First-principles data

- orthorhombic Ti2N2O (No. 36), (010)-oriented surface, t_film = 12.0 Å: r²SCAN ionization potential 4.88 eV
- Mg2SeI2, isolated sheet: HSE ionization potential 6.81 eV
- monoclinic InGaAlP3 (No. 9), (010)-oriented surface, t_film = 5.9 Å: DFT-LDA ionization potential 5.52 eV
- Ag2HgGeSe3Te (Cm), (010) surface, 8.4 Å film: DFT-LDA ionization potential 5.75 eV
- rhombohedral SiO2 (silica) (No. 155), (10-10)-oriented surface, t_film = 4.6 Å: DFT-LDA ionization potential 7.41 eV; vs experimental value: SiO2 (amorphous): ionisation energy 9.4 eV
- beta-silver gallium oxide, (100)-oriented surface, t_film = 8.2 Å: SCAN+rVV10 ionization potential 5.78 eV
- hexagonal CaHSBr (No. 186), (11-20)-oriented surface, t_film = 8.7 Å: r2SCAN+SOC ionization potential 6.70 eV
- CuIrS2, film with its surfaces parallel to the (11-20) planes, about 14 Å thick, orientation given in the ordered crystal's axes, with rhodium in place of the outermost iridium: optPBE-vdW ionization potential 5.43 eV
- orthorhombic At (astatine) (No. 64), isolated sheet, 1L: rVV10 ionization potential 5.70 eV
- RbSnCl3 (Amm2), (010) surface, 19.0 Å film: PBEsol+D3 (remark: doubtful: the cells may differ in a second way, such as a distortion that only some of them made, so their differences needn't come from the stated change) ionization potential 5.07 eV
- trigonal NaPdO6I (No. 149), (11-20)-oriented surface, t_film = 7.7 Å: r²SCAN ionization potential 6.65 eV
- trigonal Li2SrSe2 (No. 164), (11-20)-oriented surface, t_film = 10.7 Å: GGA-PBEsol ionization potential 4.84 eV
- Mg2GeSe4 (I-42m), (101) surface, 10.5 Å film: GGA-PBEsol ionization potential 6.14 eV
- trigonal HfSnPtS6 (No. 149), isolated sheet, 4-layer: optB88-vdW (remark: doubtful: the cell may not be fully relaxed) ionization potential 6.48 eV
- KInS (Cmcm), (001) surface, 12.0 Å film: DFT-LDA ionization potential 3.92 eV
- Cs2TlAs (P21/m), (010) surface, 9.9 Å film: HSE12s ionization potential 2.52 eV
- K2Pt (Fm-3m), (311) surface, 11.3 Å film: vdW-DF3-opt1 ionization potential 3.04 eV
- orthorhombic CuInS2 (copper indium sulfide) (No. 33), (010)-oriented surface, t_film = 11.6 Å: OFR2 ionization potential 5.01 eV; vs experimental value: CuInS2 (I-42d): ionisation energy 5.05 eV
- monoclinic In3Al2AsSb4 (No. 5), (100)-oriented surface, t_film = 19.8 Å: HISS ionization potential 5.23 eV
- monoclinic Hf3Zr2S5Se5 (No. 8), isolated sheet, 1L: r2SCAN+rVV10 ionization potential 6.14 eV
- CdZnS2 (I-42d), (110) surface, 4.0 Å film: HSE12s ionization potential 6.84 eV
- RbKCd2As2 (P-3m1), (11-20) surface, 11.3 Å film: GGA-PBEsol ionization potential 3.92 eV
- monoclinic BaScAuS3 (No. 11), (010)-oriented surface, t_film = 5.9 Å: HISS ionization potential 5.36 eV
- MoSSe (Pnnm), sheet, 3 layers: r2SCAN+D3(BJ) ionization potential 5.32 eV